{"compound": "wurtzite aluminium nitride", "system": "Zn_{Al}–Mg_{Al} complex, charge +1, spin 3/2, about C1 symmetry, nucleus: N with 3 Al at 1.91 Å and 1 Mg at 2.25 Å, with the most spin", "method": "HSE06", "remark": "the ground state is unsure", "isotropic ¹⁴N hfcc [MHz]": 5.40, "axial part b of the ¹⁴N hyperfine interaction (A∥ = a_iso + 2b) [MHz]": 10.3, "¹⁴N nuclear quadrupole coupling constant [MHz]": 5.17, "asymmetry parameter η": 0.02, "N↑ − N↓ in the atom's Voronoi cell [electrons]": 0.658, "s contribution to the site's PAW-sphere spin magnetisation [electrons]": 0.014}
{"compound": "diamond (carbon)", "system": "Mo_{C}, defect charge +2, Mo in a relaxed off-site position, scattering by free carriers excluded, 1e20 defects per cm³", "method": "HSE06 (partly with r²SCAN force constants) + T-matrix and Boltzmann transport", "remark": "the same calculation in r2SCAN missed its lab check on dopants that give free carriers; from a small supercell, whose images affect the defect strongly", "lattice thermal conductivity κL at 300 K for a boundary mean free path of 20 nm [W m-1 K-1]": 57.8, "lattice thermal conductivity κL at 300 K for a boundary mean free path of 100 nm [W m-1 K-1]": 136, "lattice thermal conductivity κL at 300 K for a boundary mean free path of 1000 nm [W m-1 K-1]": 228}
{"compound": "Br/Rh(111) with 1.3 Br atoms nm⁻² adsorbed on the originally clean surface", "system": "lateral cell area of 0.75 nm²", "method": "r²SCAN+rVV10", "remark": "its electronic state is in doubt; r2SCAN+rVV10's magnetism here may be an artefact", "total number of ruptured back bonds in the cell": 0}
{"compound": "rearranged form of fluorinated wurtzite ZnO(10-10), with F", "system": "recoil ejection of O from the surface, kick 25° from the outward normal at a random open azimuth to the O atom with 3 O-Zn bonds to the surface, 1.73 Å below the highest atom, 1.34 nm² cell at 0 K", "method": "r²SCAN", "remark": "on a coarse k-mesh that may miss the band edges", "theoretical VBM–CBM gap of the slab before the recoil kick [eV]": 1.81}
{"compound": "monoclinic zirconium oxide", "space_group": "P2_1/c", "system": "Hf_{Zr}–C_{O} complex, charge +1, spin 1/2, on the O site with 3 Zr at a mean 2.09 Å, about C1 symmetry, nucleus: Zr with 7 O at 2.04 to 2.29 Å, 3.15 Å from the atom with the most spin", "method": "r²SCAN on HSE06 geometries", "e²qQ/h (⁹¹Zr) [MHz]": -27.4, "N↑ − N↓ in the atom's Voronoi cell [electrons]": 0.013}
{"compound": "amorphous indium gallium oxide with an atomic In:Ga ratio of 1:5", "system": "O atom (bonded to 2 In and 2 Ga at 1.93 to 2.21 Å), defect-free quenched configuration #5", "method": "r²SCAN", "remark": "such values missed their lab check; a learned potential made the glass; the sign means little, as η is near 1", "¹⁷O C_Q [MHz]": 1.62, "electric field gradient asymmetry parameter": 0.97}
{"compound": "3C-SiC", "space_group": "F-43m", "system": "O on C's site next to interstitial H, 3C polytype, charge +1, C2v symmetry, local vibrational mode: the 2nd highest of 3", "method": "RPBE at r²SCAN's lattice", "harmonic frequency calculated in the 90-atom host supercell with one k-point [cm-1]": 1209}
{"compound": "amorphous indium gallium oxide with an atomic In:Ga ratio of 1:1", "system": "O atom (bonded to 2 In and 1 Ga; 3.48 Å from the defect) at an O vacancy (charge 0; the missing O was bonded to 1 In and 2 Ga; nearest metals Ga at 1.5 Å, In at 1.6 Å, Ga at 2.6 Å, Ga at 3.3 Å and In at 3.4 Å)", "method": "HSE06 on r²SCAN geometries", "remark": "such values missed their lab check; a learned potential made the glass", "¹⁷O C_Q [MHz]": 6.65}
{"compound": "corundum (aluminium oxide)", "system": "Pt_{i}, spin-polarized, total moment 0 μB at charge state 0 and 1 μB at charge state -1, not the lowest-energy structure but a metastable one at charge state 0", "method": "DD-r²SCAN", "remark": "one charge is never the lowest (negative U); one vibration describes it poorly; from an extrapolated curve; such values missed their lab check", "dimensionless Huang–Rhys coupling constant S for the defect relaxing in charge state -1 from its charge 0 geometry": 92}
{"compound": "amorphous gallium zinc oxide with an atomic Ga:Zn ratio of 5:1", "system": "O atom (neighbours Ga at 1.83 Å (which has 4 O), Ga at 1.88 Å (5 O), Zn at 2.04 Å (5 O), Ga at 2.13 Å (5 O)), defect-free, melt-quenched sample 6, broadened by 1 eV, energy scale aligned to the experimental peak of ZnO", "method": "r²SCAN with half a core hole", "remark": "such values missed their lab check; a learned potential made the glass", "O K-edge XANES onset energy at σ = 0.25 Mb [eV]": 533.23, "O K-edge XAS centroid (528–548 eV) [eV]": 539.62, "location of the 1st of 2 maxima in the O K-edge absorption cross-section [eV]": 535.5, "photon energy of O K-edge absorption peak 2 of 2 [eV]": 540.9}
{"compound": "body-centered cubic wolfram", "system": "diffusion of W-site Pd via W vacancies, path: the lowest for long-range travel", "method": "PBEsol", "remark": "this method missed its lab check", "migration energy Em at ΔV/V0 = -1.5% (hydrostatic) [eV]": 1.723, "migration energy Em at ΔV/V0 = +1.5% (hydrostatic) [eV]": 1.673, "activation energy for migration in the most favorable orientation, (110) biaxial strain of -2% [eV]": 1.587, "activation energy for migration in the most favorable orientation, (110) biaxial strain of +2% [eV]": 1.541, "migration energy at -1% strain under uniaxial stress along [100], most favorable orientation [eV]": 1.699, "migration energy at +1% strain under uniaxial stress along [100], most favorable orientation [eV]": 1.685}
{"compound": "NiAl", "space_group": "Pm-3m", "system": "V on Ni's site, rich limits set by the pure elements or spontaneous vacancies, ignoring other compounds", "method": "RPBE on r²SCAN geometries", "remark": "not checked against measurements", "dissolution energy of V from bulk V (Ni-rich) [eV]": 1.58, "dissolution energy of V from bulk V (Al-rich) [eV]": 0.54}
{"compound": "aqueous-phase Hf–O bond scission by HF + H3O⁺ in the HfO2 model cluster Hf(OH)3-OHf(OH)3", "system": "route starting with metal binding of the new group, in 1 M pre-associated etchant with 3 extra explicit solvent waters", "method": "LC-ωPBE-D3(BJ)/SMD//B3LYP-D4", "remark": "this method missed its lab check; the metal has fewer neighbors than in many solids, so may react far more easily than its film; the metal may hold too few waters; ωB97M-V's barriers on metals are below measured ones; forms with a further bridge, which can be much lower, were left out", "ΔG‡(25 °C, largest rise from reactants or any earlier minimum) [kJ/mol]": 55.2, "decadic logarithm of the Eyring–Polanyi rate per bond in s⁻¹ at 25 °C with the pre-formed etchant complex at 1 mol dm⁻³": 3.1}
{"compound": "α-quartz germanium oxide", "space_group": "P3_121", "system": "interstitial Mo diffusion, path: the lowest for long-range travel along one line, charge +2", "method": "HSE06", "remark": "a rival form or path lies close; the supercell may bias an open shell's anisotropy; not checked against measurements", "strain derivative of the migration barrier for biaxial strain in the (001) plane (tensile positive) [meV/%]": 29, "smallest signed change in migration barrier per unit tensile strain over all orientations, uniaxial stress along [100] [meV/%]": 8, "upper limit over orientations of the slope of hopping barrier versus tensile strain, uniaxial loading along [100] [meV/%]": 17}
{"compound": "NiSi", "space_group": "Pnma", "system": "randomly placed Zr atoms on Si sites, 12.0 per 100 lattice sites, or 24% of the Si sites", "method": "PBEsol", "remark": "the lattice partly rebuilt itself on relaxing; a cell changed shape, which a film might not allow; not fully relaxed", "RMS atomic displacement from lattice sites [Å]": 0.81, "maximum principal strain of any cell against the equal-volume ideal crystal, uncertainty up to 2 percentage points [%]": 9.5}
{"compound": "TiTaN2", "space_group": "I4_1/amd", "system": "bound O–vacancy pair, with the vacancy on the Ta site,, O, neighbours 1×Ti, 2×Ta, 3×N, a single Ti atom hopped from its own site to an Ta site", "method": "r²SCAN", "remark": "the real crystal is probably full of vacancies, unlike this ideal one", "Bader charge on O [e]": -1.05, "V_Bader(O) [Å3]": 9.0}
{"compound": "clean (001)-oriented C54 TiSi2 surface", "system": "surface Ti atom (bonded to 8 Si, and to C of the adsorbate; 0.1 Å below the adsorbate-free surface's top heavy atom; one of 2 alike) beside intact adsorbed CF, surface coverage 0.64 nm⁻²", "method": "RPBE ΔSCF on r²SCAN+rVV10 geometries", "remark": "its lab check passed, but had no case like this; the thin slab distorts; the surface is metastable, as it has a lower form; at best metastable, as a reacted form is lower", "Ti 2p3/2 binding energy shift relative to the substrate peak [eV]": 0.40}
{"compound": "elemental silicon", "space_group": "Fd-3m", "system": "nitrogen on a silicon site at a coherent twin boundary (CTB) on (111), net charge 0, dopant plus its carrier, as at high doping levels", "method": "r²SCAN", "remark": "not checked against measurements", "segregation energy at the site closest to the fault plane (negative = bound) [eV]": 0.015, "E_seg at the most stable site near the fault, negative for binding [eV]": -0.069}
{"compound": "Al7BN8", "space_group": "Cm", "system": "Au_{B}, ordered alloy", "method": "HSE06", "dNN(Au–N) at q = +1 [Å]": 2.09, "off-centre displacement of the Au atom at charge +1 [Å]": 0.38, "dNN(Au–N) at q = 0 [Å]": 2.07, "off-centre displacement of the Au atom at charge 0 [Å]": 0.29, "dNN(Au–N) at q = -1 [Å]": 2.16, "off-centre displacement of the Au atom at charge -1 [Å]": 0.15}
{"compound": "galena (lead sulphide)", "system": "Cu_{Pb}", "method": "r²SCAN+rVV10", "dNN(Cu–S) at q = -1 [Å]": 2.27, "off-centre displacement of the Cu atom at charge -1 [Å]": 1.34}
{"compound": "solid LaCl3", "space_group": "P63/m", "system": "etch reaction LaCl3(s) + 2 H2O(g) → LaCl(OH)2(g) + 2 HCl(g)", "method": "RPBE//r²SCAN+rVV10", "remark": "only r2SCAN+rVV10 has a lab check's verdict", "energy change of the overall reaction per etched atom [eV]": 2.63}
{"compound": "silicon carbodiimide nitride", "space_group": "Aea2", "system": "Au_{Si}", "method": "r²SCAN with HSE06 band edges", "zero-phonon transition energy for electron capture by the q = -1 defect [eV]": 3.03, "Franck–Condon relaxation energy on electron trapping by the -1 charge state [eV]": 0.74, "⟨ħω⟩ (e⁻ capture, initial q = -1) [meV]": 81, "classical NMP barrier (e⁻ capture, initial charge state -1) [eV]": 1.77, "spectral width of the emission at T = 300 K (e⁻ capture, initial q = -1) [eV]": 0.60}
{"compound": "the reaction Cu(P(CH3)3)Cp(g) + 1/3 (CH3)2NNH2(g) → Cu(s) + CpH(g) + P(CH3)3(g) + 1/3 CH3NCH2(g) + 1/6 N2(g)", "method": "CCSD(T) with measured sublimation enthalpies", "ΔHr at 298 K [eV]": 0.25}
{"compound": "polar Pca2₁ HfO2 containing Y on 12.5% of cation sites together with compensating O-site vacancies on 3.12% of O sites", "system": "biaxially strained (+2%) (111) film, single Hf28Y4O62 SQS, coherent polarization reversal by exchange of the polar and nonpolar spacer layers", "method": "HSE06 on r²SCAN+rVV10 geometries", "theoretical band gap (at the transition state) [eV]": 5.25}
{"compound": "initially bare rutile SnO2(110), after adsorbing 2.3 HF per nm²", "system": "removal of one surface atom as H2O(g), 1.29 nm² cell", "method": "RPBE//r²SCAN+rVV10", "remark": "not checked against measurements; an upper bound; sensitive to the slab's thickness", "ΔE_removal at the most favorable site found, with any ligands drawn from the surface [eV]": 2.77}
{"compound": "decomposition of chemisorbed or physisorbed Hf(NH2)F to surface-bound Hf(NH)F and H on Hf/N-terminated HfN(100)", "method": "rev-vdW-DF2", "remark": "the barrier may be too low, as DFT didn't follow the whole path", "TS N···H distance (bond cleavage) [Å]": 1.43, "absolute value of the transition-state imaginary frequency, frozen slab [cm-1]": 1323, "Bader charge on the adsorbate in the transition state (net) [e]": -0.43, "zero-point energy contribution to the forward activation barrier [eV]": -0.16}
{"compound": "short-circuited VN(111)/Zn0.67Mg0.33O(0001)/VN(111) capacitor with a wurtzite film and N-terminated electrodes", "system": "thickness 8 cation layers, zigzag-chain ordering of the minority cation, B1-VN strained to the film's in-plane lattice, single domain, abrupt interfaces, P pointing from the first layer to the last", "method": "r²SCAN+rVV10", "remark": "not checked against measurements; an electrode reconstructed", "out-of-plane component of the cation–anion relative polar displacement for cation layer 7 [Å]": 0.61, "out-of-plane component of the cation–anion relative polar displacement for cation layer 8 [Å]": 0.66}
{"compound": "N2H4 adsorbed on Ir(100)", "method": "r²SCAN+rVV10//rev-vdW-DF2", "remark": "the same calculation in rev-vdW-DF2 missed its lab check on binding energies", "free energy of adsorption with harmonic vibrational contributions at 200 °C and 10 Pa [eV]": -0.90, "free energy of adsorption with harmonic vibrational contributions at 300 °C and 10 Pa [eV]": -0.63, "free energy of adsorption with harmonic vibrational contributions at 400 °C and 10 Pa [eV]": -0.37}
{"compound": "a-Ga2O3", "system": "reaction Ga-O + H2 → Ga-H + H-O of one molecule with one Ga-O bond, single reaction site chosen for low ETS and low E_product, 1.78 Å bond, first shell of attacked Ga: 4 O, of leaving O: 2 Ga, θ(Ga–O–Ga) = 140°", "method": "rev-vdW-DF2 on r²SCAN+rVV10 geometries", "remark": "not checked against measurements; a learned potential made the glass; the search is unsure in glasses with a metal", "encounter complex energy relative to the infinitely separated molecule and glass [eV]": 0.36}
{"compound": "insertion reaction ZrCl4 + GeH2 → Zr(GeH2Cl)Cl3 in the gas phase", "method": "r²SCAN-D4//ωB97X-D3(BJ)", "remark": "the same calculation in ωB97M-V missed its lab check on transition metals' reaction enthalpies; the bond is only partly broken in the product", "298 K reaction enthalpy [kJ/mol]": -104.2}
{"compound": "tin-oxo resist model compound Sn(CH3)(OH)2-OSn(OH)2CH3 undergoing Sn–O cleavage by HBr in aqueous medium", "system": "route starting with metal binding of the new group, in 1 M pre-associated etchant with 3 extra explicit solvent waters", "method": "LC-ωPBE-D3(BJ)/SMD//B3LYP-D4", "remark": "this method missed its lab check; includes the metal's uptake of water; the metal may hold too few waters; forms with a further bridge, which can be much lower, were left out", "G_rel of the 1st TS (forming Sn–Br bond, 25 °C, zero at separated reactants) [kJ/mol]": -31.4, "Gibbs free energy change ΔG on going from the separated reactants to the second TS (Sn–O scission) at 25 °C [kJ/mol]": -37.3, "Gibbs free energy change from the separated reactants to the product complex at 25 °C [kJ/mol]": -46.7}
{"compound": "gas-phase ligand exchange Ir(acac)(cod) + SiH(CH3)3 → IrH(cod) + Si(CH3)3(OC(CH3)(CHC(CH3)(O)))", "system": "acac: acetylacetonate, cod: 1,5-cyclooctadiene", "method": "ωB97M-V//ωB97X-D3(BJ)", "κ_Eckart (highest TS, 100 °C)": 1, "κ_Eckart (highest TS, 200 °C)": 1, "κ_Eckart (highest TS, 300 °C)": 1, "κ_Eckart (highest TS, 400 °C)": 1}